Simulation summary

Formula; Space group; Functional; ε1 at 633 nm; Absorptive part ε2 of the complex permittivity for 633 nm light
Ta₃NbS₈; R-3m; r2SCAN+rVV10; -1.5; 6.8
In; R-3m; r²SCAN; -44; 13
PdAu2Zn3; P4/mmm; r²SCAN; -16; 3.3
Sr₂PdIn₃; Cm; r²SCAN; -4.1; 22
YScTa2Ge2; P4mm; r²SCAN; 6.1; 19
PaC₂; I4/mmm; r²SCAN; 0.99; 11
Hf₅TiIn₂; I4/mmm; r²SCAN; 1.6; 23
Zr₄CP₂N; P-3m1; r²SCAN; 3.3; 16